DFT results

Task: estimate the r2SCAN ΔSCF on r2SCAN+rVV10 geometries result for fluorinated monoclinic HfO2(001), with 7.6 bridging F per nm² (remark: its lab check passed, but had no case like this; one of several forms of this termination; the surface is metastable, as it has a lower form; its calibration, in a metal, may not carry over).
Answer: core-level Hf 4f7/2 binding energy (interior line, about 5 Å deep, from the vacuum level, calibrated to one measured line) 22.56 eV

Q: What does LDA on r2SCAN geometries give for slip by 1/2[1-10] on (111) in InP (space group F-43m) (in the shuffle set, under 2% compressive biaxial strain in the plane) (remark: not checked against measurements)?
A: The unstable stacking fault energy (relaxed only along the normal) is 866 mJ/m².

Q: What does transition-state theory on r2SCAN+rVV10 give for the etch step (*Si)2(*SiH)Si(OH) + H2O(g) + H2O(g) → (*Si)2Si(OH)2 + *SiH2 + H2O(g) (H2O breaking the Si-Si dimer bond, with a second H2O as the proton's relay) on Si(100)-(2×1), with one H on each dimer atom (1.18 nm² cell) (remark: this method missed its lab check on barriers)?
A: The log10 of the rate constant of crossing the barrier in s⁻¹ (from the adsorbed state, 25 °C) is -8.5, the log10 of the rate constant of crossing the barrier in s⁻¹ (from the adsorbed state, 250 °C) is -0.1 and the log10 of the rate constant of crossing the barrier in s⁻¹ (from the adsorbed state, 600 °C) is 4.3.

Q: What does r2SCAN ΔSCF on r2SCAN+rVV10 geometries give for a Cl atom (bonded to O of the surface) of reacted Cl2 (split into Cl (on O) and Cl (on Al)) on clean α-Al2O3(0001) surface (coverage 0.73 × 10¹⁴ cm⁻²) (remark: not checked against measurements; other products may be lower; less sure, as electrons probably drifted into a level that the hole pulls down)?
A: The core-level Cl 2p3/2 binding-energy shift (relative to Cl bonded to Cl in gaseous Cl2) is -2.62 eV and the final-state (screening) part of the Cl 2p3/2 shift (relative to Cl bonded to Cl in gaseous Cl2) is -2.17 eV.

Q: What does optB88-vdW//rev-vdW-DF2 give for the elementary step acac* + CH3CH2OH* -> Hacac* + CH3CH2O* on the Ir(111) surface (Hacac: acetylacetone (enol), acac: acetylacetonate) (remark: not checked against measurements)?
A: The reaction energy (each species adsorbed separately) is 0.23 eV.

Q: What does one-shot HSE06 on r2SCAN+rVV10 orbitals and geometries give for an unsupported 6-cation-layer Hf0.5Zr0.5O2 (110) slab cleaved from the tetragonal P42/nmc phase (indices based on a 3.6 × 3.6 × 5.2 Å unit cell, layered Hf/Zr ordering, 1 adsorbed H2O per face, 26 Å² surface cell) (remark: not checked against measurements; it may have no barrier to the lower form; sensitive to the arrangement of H; only metastable; the k-mesh can miss a band edge)?
A: The ionisation energy (mean of both faces) is 7.54 eV, the electron affinity (mean of both faces) is 2.09 eV and the computed band gap (counting any surface states) is 5.45 eV.

Q: What does ωB97M-V/SMD//B3LYP-D4 with no outer waters give for [Co(OH)2(H2O)4]⁺(aq) (geometry: octahedral, multiplicity: 1)?
A: The intrinsic atomic orbital charge on Co is 1.46 e, the mean intrinsic atomic orbital charge per water ligand is 0.17 e, the mean intrinsic atomic orbital charge per hydroxide ligand is -0.57 e and the intrinsic atomic orbital charge on the most positive H is 0.442 e.

Task: estimate the r2SCAN-D4//ωB97X-D3(BJ) result for the gas-phase dissociative electron attachment e⁻ + SiCl3(NEtMe) → SiCl2(NEtMe) + Cl⁻ (remark: not checked against measurements).
Answer: thermochemical threshold energy at 0 K 1.01 eV

Task: estimate the r2SCAN+rVV10 result for the reaction [C2H3O2]* + HfCl4 → Cl* + [C2H3O2]HfCl3 at a full inhibitor layer of acetic acid (bound by AcOH + NH2* → C2H3O2* + NH3; 4.3 per nm²) on a-Si3N4 with 4.3 NH2/nm² and 4.3 NH/nm² (1.16 nm² of surface per supercell) (remark: not checked against measurements; its edge-sharing tetrahedra may be unusually reactive; one patch of a glass that a learned potential made; the slab has a lower form).
Answer: transition-state energy (relative to the separated reactants) 1.01 eV, activation barrier (from the adsorbed state) 2.82 eV, reaction energy (from the separated reactants to the adsorbed products) -0.55 eV and reaction energy (from the separated reactants to the separated products) 0.19 eV

Task: estimate the r2SCAN + transition-state theory with r2SCAN vibrations result for interstitial silicon in CaSi (space group Cmcm) (remark: this method missed its lab check on diffusion in compounds; a lower path may exist; uses lower magnetic states in which it wasn't relaxed).
Answer: log10 of the defect's own diffusion coefficient in cm²/s at 300 °C (along b) -8.4

Q: What does PBE0-D3(BJ)//ωB97X-D3(BJ) give for the gas-phase dissociative electron attachment e⁻ + iPrCp → C5H4⁻ (SMILES [C]1C=CC=C1) + iPr (parent molecule: isopropylcyclopentadienyl radical) (remark: not checked against measurements)?
A: The thermochemical threshold energy at 0 K is 2.54 eV.

Task: estimate the PBE0-D3(BJ)/SMD//B3LYP-D4 with 12 explicit outer waters result for the reaction [AsO2(OH)2]⁻ + H4SiO4 ⇌ [AsO2(H3SiO4)(OH)]⁻ + H2O in aqueous solution (ligand, in any protonation state: silicate) (remark: not checked against measurements, and ωB97M-V/SMD's mean absolute error on binding constants is 1.8 log units).
Answer: log10 of the equilibrium constant at 25 °C -1.9

Q: What does RPBE on rescaled r2SCAN geometries give for interstitial S in Cu (space group Fm-3m) (most stable site, S next to 6 Cu, S taken from S2 gas) (remark: not checked against measurements)?
A: The solution energy (without zero-point energy) is 2.02 eV and the solution energy (with zero-point energy from r2SCAN) is 2.06 eV.

Task: estimate the rev-vdW-DF2 result for Co(EtCp)2 adsorbed on Al/Co-terminated CoAl(110).
Answer: zero-point energy change on adsorption -0.02 eV, net Bader charge on the adsorbate -0.16 e, work function change on adsorption (one adsorbate per 1.6 nm²) -1.39 eV and highest harmonic wavenumber of the adsorbate 3150 cm-1

Q: What does HSE06 on r2SCAN geometries give for an O atom (bonded to 1 Ga and 3 Zn; 3.38 Å from the defect) at interstitial H (charge -1; as a hydroxyl; nearest metals Ga at 2.3 Å, Zn at 2.3 Å, Zn at 2.4 Å, Zn at 2.6 Å and Zn at 2.7 Å) in amorphous Ga-Zn oxide (Ga:Zn = 1:2) (remark: such values missed their lab check; a learned potential made the glass; metals trap two of the electrons, and in HSE06 such forms are almost never as stable as charge +1; includes a lasting rearrangement of the glass)?
A: The quadrupole coupling C_Q of ¹⁷O is 2.22 MHz.

Task: estimate the RPBE on r2SCAN geometries result for Sn_Ta in a-TaN (site-averaged) (remark: not checked against measurements; a learned potential made the glass; some hops don't start from their lowest state; only 2 sites gave a value; sites were chosen for an easy hop of the host's atom).
Answer: barrier to hop into a neighbouring Ta vacancy 1.23 eV

Q: What does optB88-vdW//rev-vdW-DF2 give for the reaction SiH3Cl* → SiH2Cl* + H* on Si-terminated tetragonal MoSi2(112) precovered with 14.5 F per nm² (1.24 nm² cell) (remark: the same calculation in rev-vdW-DF2 missed its lab check on clean surfaces' barriers; the surface itself rearranges; the layer has a lower arrangement that the search missed; the layer rearranges into a higher form than its reference, and a lower one may exist; may include a further rebuilding of the surface)?
A: The activation barrier from the adsorbed reactant is 1.44 eV.

Q: What does r2SCAN+rVV10 give for the reaction HfCp(NMe2)3 → Hf(C5H5)(NMe2)2* + NMe2* (HfCp(NMe2)3 = (cyclopentadienyl)tris(dimethylamido)hafnium) at a full inhibitor layer of butylamine (bound by BuNH2 → C4H10N* + ½ H2; 6.1 per nm²), less one molecule per cell, on clean W(110) (1.48 nm² of surface per supercell) (remark: not checked against measurements; from a constrained structure, not a true saddle)?
A: The transition-state energy (relative to the separated reactants) is 6.89 eV, the activation barrier (from the adsorbed state) is 7.63 eV and the shift of the transition-state energy by the inhibitor (inhibited less uninhibited surface, each at its best site) is 9.85 eV.

Task: estimate the rev-vdW-DF2 result for interstitial C in the Nb(110) subsurface (C: 1.6 at./nm², strongest-binding site ≤ 2.15 Å deep).
Answer: vibrational frequency of C in the fixed host (lowest of three modes) 527 cm⁻¹, vibrational frequency of C in the fixed host (middle of three modes) 544 cm⁻¹ and vibrational frequency of C in the fixed host (highest of three modes) 713 cm⁻¹

Q: What does r2SCAN with HSE06 band edges give for Sn on Y's site in orthorhombic YF3 (space group Pnma) (remark: this method missed its lab check on levels)?
A: The zero phonon line (hole capture at charge 0) is 5.20 eV, the relaxation energy (hole capture at charge 0) is 2.07 eV, the mean phonon energy (hole capture at charge 0) is 49 meV, the lower bound on the Huang Rhys factor (hole capture at charge 0) is 41.8, the classical barrier to nonradiative capture (hole capture at charge 0) is 1.19 eV and the emission width at 300 K (hole capture at charge 0) is 0.87 eV.

Q: What does ωB97M-V//ωB97X-D3(BJ) give for the gas-phase dissociation InF3(thf)⁺ (rearranged) → InF3 + THF⁺ (thf: tetrahydrofuran) (remark: not checked against measurements)?
A: The dissociation energy at 0 K is 0.91 eV.

Task: estimate the B2GP-PLYP-D3(BJ)//ωB97X-D3(BJ) result for CF3CFCH⁻ formation from gas-phase CF3CF=CH2 by electron attachment with loss of a neutral hydrogen atom (parent molecule: 2,3,3,3-tetrafluoropropene) (remark: not checked against measurements).
Answer: thermochemical threshold energy at 0 K 2.63 eV

Task: estimate the HSE06 on r2SCAN geometries result for an O atom (bonded to 1 Ga and 2 Zn; 3.70 Å from the defect) at an O vacancy (charge 0; the missing O was bonded to 1 Ga and 2 Zn; nearest metals Zn at 1.5 Å, Ga at 1.6 Å, Zn at 1.8 Å, Zn at 3.4 Å and In at 3.6 Å) in amorphous 1:1:4 indium-gallium-zinc oxide (remark: such values missed their lab check; a learned potential made the glass).
Answer: quadrupole coupling C_Q of ¹⁷O 4.36 MHz

Q: What does rev-vdW-DF2//r2SCAN+rVV10 give for the etch step (*O)SiF3 + HCl(g) → *OH + SiClF3(g) (HCl breaking the last Si-O back bond; once the site has reacted with 2 HF) on a-SiO2 surface, OH coverage 4.1 nm⁻² (initial Si site coordination: 3 F at 1.57/1.57/1.57 Å + 1 O at 1.59 Å, A_cell = 1.45 nm²) (remark: not checked against measurements; one patch of a glass that a learned potential made; one site of one small amorphous model; the surface is metastable, as it has a lower form)?
A: The adsorption energy before reaction (negative if bound) is -0.57 eV, the reaction energy (from the separated reactants to the separated products) is 0.62 eV, the reaction energy (from the separated reactants to the separated products, at the best site found) is 0.40 eV and the reaction energy (from the separated reactants to the adsorbed products, before desorption) is 0.32 eV.

Task: estimate the PBE0-D3(BJ) on r2SCAN+rVV10 geometries result for the reaction Si-C + HF → Si-F + H-C of one molecule with one Si-C bond in SiCO glass without hydrogen (carbon content 9 at.%, represented by Si42C10O64) (one representative site: d(Si–C) = 1.89 Å, attacked Si neighbors 2 O + 2 C, leaving C neighbors 4 Si, ∠Si–C–Si = 84°, 103°, 112° from this bond) (remark: the glass is a bond-switching model).
Answer: computed gap of the cell at Γ (before the molecule comes) 6.84 eV, computed gap of the cell at Γ (with the molecule beside it, before it reacts) 6.82 eV, computed gap of the cell at Γ (at the transition state) 6.57 eV and computed gap of the cell at Γ (in the product) 6.80 eV

Q: What does RPBE give for sulfur atom replacing aluminum at the Σ3 [1-10](112) symmetric tilt grain boundary in NiAl of CsCl type (one segregated atom for every 0.80 nm² of boundary) (remark: not checked against measurements)?
A: The segregation energy from a substitutional site in bulk NiAl (negative if bound) (most stable site) is -0.69 eV.

Q: What does HSE06 give for the tetragonal (P42/nmc) phase of Hf0.5Zr0.5O2 doped with Zn on 3.12% of cation sites, with 1.56% of the O sites vacant for charge compensation (stress-free, Zr16Hf15ZnO63 SQS supercell, one configuration) (remark: not checked against measurements; the tetragonal cell is distorted, and is tetragonal only on average)?
A: The computed band gap (counting any defect levels) is 5.70 eV.

Q: What does ωB97M-V/C-PCM//B3LYP-D4 give for the aqueous cleavage of the Si-O bond of SiF2-O in the ring SiF2O(SiH2O) (a cluster model of strained SiO2) by F⁻ (associative pathway, 3 additional explicit waters, etchant concentration 1 mol/L) (remark: this method missed its lab check; rough, as its top isn't a saddle)?
A: The Gibbs energy barrier at 25 °C (largest rise from the reactants or any minimum reached first) is 43.8 kJ/mol and the log10 of the Eyring rate per bond in s⁻¹ (25 °C, 1 mol/L of etchant) is 5.1.

Task: estimate the r2SCAN on HSE06 geometries result for the oxygen–phosphorus complex (O_C–P_Si) in 4H-CSi (4H polytype, charge +2, spin 1/2, on the hexagonal site of C and the quasi-cubic site of Si, about Cs symmetry, nucleus: C with 1 P at 1.78 Å and 3 Si at 1.91 to 1.93 Å, 1.78 Å from the atom with the most spin, mean of 3 alike).
Answer: net spin on the atom (in its Voronoi cell) 0.058 electrons

Q: What does r2SCAN+rVV10//rev-vdW-DF2 give for the reaction CH3CH(CH2)NCHCNC(CH2)CH3* → CH3CH(CH2)NCHCNC(CH2)CH2* + H* on Ni-terminated δ-Ni2Si(100) (axes b < a < c) (remark: not checked against measurements)?
A: The reaction energy (each species adsorbed separately) is 0.30 eV.

Task: estimate the harmonic transition-state theory on RPBE//rev-vdW-DF2 result for the surface step N2H4* + F* → NH2NH* + HF* on the (110) face of molybdenum.
Answer: log10 of the backward rate constant in s⁻¹ (300 °C, per site at unit coverages) 7.6

Q: What does r2SCAN+rVV10 give for wurtzite AlN doped with 8.33% B on the cation sites ((0001) film, -1% biaxial strain, one Al44B4N48 SQS)?
A: The mean Born effective charge of Al (perpendicular to c) is 2.53 e, the mean Born effective charge of Al (along c) is 2.68 e, the mean Born effective charge of B (perpendicular to c) is 2.33 e, the mean Born effective charge of B (along c) is 2.37 e, the mean Born effective charge of N (perpendicular to c) is -2.51 e and the mean Born effective charge of N (along c) is -2.66 e.